DFT results

At the r2SCAN level, CsPbBrCl₂ perovskite in P4/mmm, no. 123 shows a hole mass (harmonic mean over directions) of 0.200 m_e.
At the MACE-MPA-0 (machine-learned potential) level, TaV₃C₄ in P-6m2, no. 187 shows a shear modulus (Hill average) of 55.01 GPa, a Young's modulus (Hill average) of 152.5 GPa, an elastic constant C11 of 258.8 GPa, an elastic constant C12 of 232.1 GPa, an elastic constant C13 of 125.5 GPa and an elastic constant C33 of 566.8 GPa.
According to HSE06@PBE, a sheet of GaS (+1.5% uniaxial strain in its plane, at right angles to a shortest lattice vector) has a calculated smallest direct gap of 3.702 eV.
At the r2SCAN level, AlCu in Pm-3m, no. 221 shows a density of states within about 0.2 eV of the Fermi level of 0.290 states/eV per atom, a mean Fermi velocity of 9.107 10⁵ m/s and an energy relative to the P-1 structure of 64.00 meV/atom.
According to PBE, ordered AlP₀.₈₇₅Sb₀.₁₂₅ in R3m, no. 160 has a volume of 21.9 Å³/atom.
According to PBEsol, GaAlAsSb in P3m1, no. 156 has a calculated band gap of 0.35 eV.
At the MACE-MPA-0 (machine-learned potential) level, a sheet of ordered AlSe₀.₅S₀.₅ shows a lowest optical phonon at the zone centre (negative if imaginary) of 106.7 cm⁻¹.
At the PBEsol level, TlGaSb2 in P4/mmm (on the lattice of TlGaBi2) shows a density of states within about 0.2 eV of the Fermi level of 0.604 states/eV per atom.
According to PBEsol, PbMg₅S₂Se₄ in Cm, no. 8 has a mean electron effective mass of 0.68 m_e.
According to PBE, ordered Sn₀.₂Si₀.₈C in P3m1, no. 156 has a calculated band gap of 0.98 eV.
At the rVV10 level, ordered ReS₁.₅Te₀.₅ in P3m1, no. 156 shows a net magnetic moment of 0.07 μB/atom.
According to rev-vdW-DF2, SnZrWSe₆ in P3m1, no. 156 has a lattice constant a of 3.672 Å, a lattice constant c of 18.34 Å, a density of 6.726 g/cm³ and a mean distance to the nearest neighbour of 2.660 Å.